Computed values

[GGA-PBEsol] Tc2LaLiO6 in Pmc21, no. 26: formation energy = -2.08 eV per atom
[r²SCAN] Mn5SiC in Cmcm, no. 63: formation energy = -0.18 eV per atom
[r2SCAN+rVV10] LiRbSb2O6 in P63/mcm, no. 193: formation energy = -1.85 eV per atom
[r2SCAN+U] double perovskite OsFeCa2O6 in P21/c, no. 14: formation energy = -2.31 eV per atom
[r²SCAN] Rh2CoFe2Mn in P-3m1, no. 164: formation energy = -0.29 eV per atom
[r²SCAN] LiCaSb in F-43m: formation energy = -0.94 eV per atom
[r2SCAN+rVV10] HgCsOBr in Pnma, no. 62: formation energy = -1.22 eV per atom
[r2SCAN+U] CrRbCl3 in I4/mcm, no. 140: formation energy = -1.74 eV per atom
[r²SCAN] NaCsSiO3 in Fmmm, no. 69: formation energy = -2.39 eV per atom
[r2SCAN+U] Ba3Mn5O8 in P-4: formation energy = -2.23 eV per atom
[r2SCAN+rVV10] Bi3O4Cl in C2/c, no. 15: formation energy = -1.41 eV per atom
[r2SCAN+rVV10] AgYLi2P2 in P3m1, no. 156: formation energy = -0.97 eV per atom